{"compound": "tetragonal CdGeAs2(110)/cubic CdS(110) heterointerface", "method": "r2SCAN+rVV10 with HSE06 band edges", "remark": "not checked against measurements", "valence band lineup (CdGeAs2 measured from CdS) [eV]": 1.37, "conduction band lineup (CdGeAs2 measured from CdS) [eV]": -0.29}